Q: What does r²SCAN give for a substitutional titanium impurity at the cerium site in ceria (CeO2) in No. 225?
A: The Q_Bader(Ti), q = +4 is 2.31 e, the Q_Bader(Ti), q = +3 is 2.31 e, the Q_Bader(Ti), q = +2 is 2.32 e and the Q_Bader(Ti), q = 0 is 2.31 e.